A Ta atom (in C12H29N3Ta; bonded to 3 N, and to N of the surface) of the adsorbed product of the step N-H* + Ta(NtBu)(NEt2)3 → N-Ta(NtBu)(NEt2)2* + HNEt2 on β-Si3N4(0001) with 6.0 NH2 and 6.0 NH per nm² (coverage 0.67 per nm²) was studied in HSE06 ΔSCF on r2SCAN+rVV10 geometries (remark: not checked against measurements; the product may have lower forms; less sure for a transition metal in a compound), where its core-level Ta 4f7/2 binding-energy shift (relative to Ta bonded to 4 N in gaseous Ta(NtBu)(NEt2)3) equals -0.56 eV.
Within optB88-vdW//rev-vdW-DF2, the reaction Al(iPr-amd)(C2H5)* → Al(iPr-amd)* + C2H5* on Al/Cu-terminated θ-CuAl2(101) (iPr-amd: N,N'-diisopropylacetamidinate) (remark: this method puts whole depositions too far uphill) is found to have a ΔE of reaction with adsorbates at infinite separation of 0.38 eV.
Within LC-ωPBE-D3(BJ)/SMD//B3LYP-D4, the cleavage of the Si–Si bond in the Si cluster model SiH(SiH$_3$)$_2$-SiH$_3$ by HF in water (no further explicit waters, etchant at 1 mol/L, direct path with no adduct) (remark: this method missed its lab check) is found to have a Gibbs energy of activation at 25 °C taken as the largest increase from the reactants or any preceding minimum of 192.4 kJ mol⁻¹ and a log10(k$_{Eyring}$/s⁻¹) per bond at 25 °C with 1 mol/L etchant of -20.9.
Within r2SCAN+rVV10, the band of the skeletal bend at C bonded to three C and Hf (mixed with the skeletal bend at CH bonded to two C and Hf; 2 modes per cell) at the reacting site after the step O-H* + Hf(MeCp)2Me(OMe) → O-Hf(MeCp)2Me* + MeOH on OH-terminated α-cristobalite SiO$_2$(101) with 4.9 single Si-OH groups per nm² (in-plane cell area of 1.6 nm²) (remark: such values missed their lab check in r2SCAN+rVV10; the product may have lower forms) is found to have an intensity-weighted band centre (harmonic) of 631 cm-1 and an ω$_{harm}$ (D in place of H) of 556 cm-1.
The point defect $\mathrm{Mn_{i}}$ in Mo$_3$Si (trimolybdenum silicide) in Pm$\bar{3}$n, no. 223 was studied in optB86b-vdW on r2SCAN geometries (remark: not checked against measurements), where its Mn defect formation energy (reference: elemental bulk Mn) equals 4.77 eV.
Within rev-vdW-DF2, the elementary step *Si(CH$_3$)$_3$(OC(CH$_3$)(CHC(CH$_3$)(O))) → *Si(CH$_3$)$_2$(OC(CH$_3$)(CHC(CH$_3$)(O))) + *CH$_3$ over Ni(111) (remark: this method missed its lab check) is found to have an energy barrier for the surface reaction from the adsorbed initial state of 1.08 eV and an energy of the activated complex relative to the reactant in the gas phase of -0.85 eV.
The band of the Hf-O stretch of O bonded to three Hf and Si (one mode per cell) at the reacting site after the step O-H* + SiCl4 → O-SiCl3* + HCl on hydroxylated monoclinic HfO2(-111), with 2.3 terminal OH and 2.3 bridging OH per nm² (1.3 nm² cell) was studied in rev-vdW-DF2 (remark: not checked against measurements; the product may have lower forms; less sure, as it couples to atoms that were held), where its infrared intensity per cell for polarization perpendicular to the surface equals 0.1 km/mol.
The point defect $\mathrm{Si_{i}}$ in GeAsSe in Pnna, no. 52 was studied in HSE06, where its r$_{min}$(Si–Se), charge state q = -2 equals 2.17 Å.
Within HISS, an O vacancy in the near-interface region of SiO$_2$ on polar-face Al$_{0.25}$Ga$_{0.75}$N (3.0 Å into the amorphous SiO2 from interface 1, the metal face, (0001), of Al0.25Ga0.75N against SiO2, total charge 0, reaction: Si-Si + H2O → Si-OH + H-Si) (remark: one path at one site in one model; the molecule starts bonded to another atom; may include a change elsewhere in the stack; not checked against measurements) is found to have an initial-state energy on the reaction path, measured from the bare neutral site and isolated H$_2$O of -1.42 eV.
Ru diffusion along the coincidence interface of Cu(111) with two sheets of graphene (coincidence lattice of 12:13 surface meshes, azimuthal rotation 16.1°, graphene strained by -1.5% and -1.5%) was studied in r2SCAN+rVV10 (remark: the same calculation in r2SCAN missed its lab check; an idealized interface), where its Ru–V pair migration energy along [$\bar{1}$01] (Cu sites) equals 1.09 eV, its Ru–V pair migration energy along [1$\bar{2}$1] (Cu sites) equals 1.09 eV, its E$_m$(Ru_i) along [$\bar{1}$01], interstitial or interstitialcy equals 1.07 eV and its E$_m$(Ru_i) along [1$\bar{2}$1], interstitial or interstitialcy equals 1.07 eV.
Within PBEsol on HSE06 geometries, the $\mathrm{Au_{Si}}$–$\mathrm{Sn_{Si}}$ pair in diamond cubic silicon in Fd$\bar{3}$m, no. 227 (charge +1, spin 1, about C3v symmetry, nucleus: Sn with 3 Si at 2.54 Å and 1 Au at 2.70 Å, part of the defect, 2.7 Å from the atom with the most spin) (remark: the ground state is unsure) is found to have a ∫(ρ↑ − ρ↓) dV over the atom's Voronoi cell of 0.024 electrons.
the aqueous oxidation of the Si-C bond of SiF3-CH2SiH3 (a cluster model of SiC or SiCO) by peracetic acid (3 further explicit waters, etchant at 1 mol/L, an alternative to the lowest path found, multistep oxidation) was studied in LC-ωPBE-D3(BJ)/SMD//B3LYP-D4 (remark: this method missed its lab check), where its Gibbs energy of activation at 25 °C taken as the largest increase from the reactants or any preceding minimum equals 152.7 kJ mol⁻¹.
a lone Ni adatom on an octahedrally coordinated (1T) ZrS$_2$ monolayer was studied in transition-state theory on r2SCAN+rVV10 (remark: this method missed its lab check on barriers), where its rate constant k$_{hop}$(25 °C) per path, easiest direction equals 4.7e-06 s⁻¹, its rate constant k$_{hop}$(100 °C) per path, easiest direction equals 0.019 s⁻¹, its rate constant k$_{hop}$(250 °C) per path, easiest direction equals 250 s⁻¹ and its rate constant k$_{hop}$(400 °C) per path, easiest direction equals 48000 s⁻¹.
Within optB88-vdW//rev-vdW-DF2, the reaction AlI3* → AlI2* + I* on Al/Ir-terminated IrAl(110) precovered with 7.8 Cl per nm² (1.02 nm² cell) (remark: the same calculation in rev-vdW-DF2 missed its lab check on clean surfaces' barriers; the layer rearranges into a higher form than its reference, and a lower one may exist; the barrier may be too high, as the path starts above the reactants' lowest state; the saddle is mainly another motion than the bond's breaking) is found to have an energy barrier for the surface reaction from the adsorbed initial state of 0.63 eV.
dissociation of adsorbed CH$_3$NH into CH$_3$N* and H* on Al-terminated NiAl(100) was studied in RPBE//rev-vdW-DF2 (remark: not checked against measurements), where its ΔE of reaction with adsorbates at infinite separation equals 0.34 eV.
A surface Mo atom (bonded to 10 Mo, and to C of the adsorbate; 0.1 Å above the adsorbate-free surface's top heavy atom; one of 2 alike) beside intact adsorbed C2H2 on bare Mo(110) (coverage 0.89 per nm²) was studied in r2SCAN ΔSCF on r2SCAN+rVV10 geometries, where its Mo 3d5/2 binding energy (referenced to the Fermi level, calibrated to one measured line) equals 227.80 eV, its Mo 3d5/2 core-level shift with respect to the substrate line equals -0.10 eV, its initial-state part of BE(Mo 3d5/2) − BE(substrate Mo 3d5/2) equals -0.01 eV and its final-state relaxation term in BE(Mo 3d5/2) − BE(substrate Mo 3d5/2) equals -0.09 eV.
Within r2SCAN, an In atom (bonded to 5 O; 3.94 Å from the defect) at an O vacancy (charge 0; the missing O was bonded to 2 In and 1 Ga; nearest metals In at 1.7 Å, In at 1.9 Å, Ga at 2.0 Å, In at 3.6 Å and In at 3.8 Å) in amorphous In-Ga mixed oxide with a molar In-to-Ga ratio of 2:1 (remark: not checked against measurements; a learned potential made the glass; with the core hole its sign may differ) is found to have an initial-state In 1s core-level binding energy shift relative to the In average in the defect-free film of -0.05 eV and an initial-state contribution to the In 1s binding energy shift, referenced to the same atom with no defect present of -0.16 eV.
Within LC-ωPBE-D3(BJ)/SMD//B3LYP-D4, the aqueous cleavage of the Si-O bond of Si(OH)3-OAs(OH)2 (a cluster model of arsenic-doped oxide) by H3PO4 with H3O⁺ (3 extra explicit H2O, [preassociated etchant] = 1 M, associative mechanism) (remark: this method missed its lab check) is found to have a Gibbs energy of activation at 25 °C taken as the largest increase from the reactants or any preceding minimum of 53.6 kJ mol⁻¹ and a lg(k/s⁻¹) per bond from Eyring theory at 25 °C and c(preassociated etchant) = 1 mol/L of 3.4.
Within HSE06 on r2SCAN geometries, an O atom (bonded to 1 Ga and 3 Zn; 3.28 Å from the defect) at an O vacancy (charge +2; the missing O was bonded to 1 Ga and 3 Zn; nearest metals Ga at 2.1 Å, Zn at 2.2 Å, Zn at 2.3 Å, Zn at 2.4 Å and Zn at 3.7 Å) in amorphous Ga-Zn mixed oxide with a molar Ga-to-Zn ratio of 1:1 (remark: such values missed their lab check; a learned potential made the glass; the sign means little, as η is near 1) is found to have a NQCC C_Q for ¹⁷O of -1.52 MHz.
The nearest metal to an H on metal at an O vacancy holding two H (charge +2) in amorphous In-Ga mixed oxide with a molar In-to-Ga ratio of 1:2 was studied in HSE06 ΔSCF on r2SCAN geometries (remark: not checked against measurements; a learned potential made the glass; without the cell's charged background, about 0.2 eV higher per unit of positive charge; some sites aren't minima in HSE06; some sites include a lasting rearrangement of the glass), where its ΔE$_B$(Ga 2p) relative to the Ga average in the defect-free film (mean of 8 sites where the atom is Ga) equals 0.20 eV, its Ga 2p XPS binding-energy shift from the element's average in the defect-free film (lowest of 8 sites occupied by Ga) equals -0.07 eV, its ΔBE(Ga 2p) relative to the Ga mean in the defect-free film (max of 8 Ga sites) equals 0.58 eV, its mean Ga 2p binding-energy shift of the 4 sites coordinated by 3 O and 1 H, referenced to the mean for Ga in the defect-free film equals 0.20 eV and its mean Ga 2p binding-energy shift of the 4 sites coordinated by 4 O and 1 H, referenced to the mean for Ga in the defect-free film equals 0.20 eV.
Within HSE06 ΔSCF on r2SCAN geometries, an In atom (with a share of the trapped electrons; neighbours O at 2.14, 2.21, 2.22 and 2.32 Å; nearest metal In at 2.85 Å; 2.85 Å from the defect) at interstitial H (charge -1; as a hydroxyl; nearest metals Zn at 2.5 Å, In at 2.6 Å, In at 2.9 Å, In at 2.9 Å and In at 3.0 Å) in amorphous In-Zn mixed oxide with a molar In-to-Zn ratio of 5:1 (remark: not checked against measurements; a learned potential made the glass; it may ionize in a larger cell; metals trap two of the electrons, and in HSE06 such forms are almost never as stable as charge +1; without the cell's charged background, about 0.2 eV higher per unit of positive charge) is found to have a ΔBE(In 3d) relative to the In mean in the defect-free film of -0.32 eV.
Within PBEsol, AlTi$_2$N in P6$_3$/mmc, no. 194 (MAX phase, (0001)[1$\bar{1}$00] shear, other stresses relaxed) is found to have a true shear stress τ at γ = 13.1% of 11.8 GPa and a true shear stress τ at γ = 14% of 11.0 GPa.
Si$_2$H$_6$(ads) → SiH$_3$SiH$_2$(ads) + H(ads) on Si-terminated tetragonal WSi$_2$(112), CH$_3$-precovered at 4.8 nm⁻² (in-plane cell area 1.24 nm²) was studied in r2SCAN+rVV10//rev-vdW-DF2 (remark: the same calculation in rev-vdW-DF2 missed its lab check on clean surfaces' barriers), where its energy barrier for the surface reaction from the adsorbed initial state equals 0.72 eV, its energy of the activated complex relative to the reactant in the gas phase equals 0.46 eV and its TS energy shift, covered minus clean surface, gas-referenced equals 0.54 eV.
Within rev-vdW-DF2, Ru(tmm)(CO)3 adsorbed on Ru(10-15) precovered with 8.9 CO per nm² (1.69 nm² cell, tmm: trimethylenemethane) (remark: this method missed its lab check on clean surfaces; an adsorbed state may be short-lived) is found to have an adsorption energy E$_{ads}$ (negative = bound) of -2.74 eV.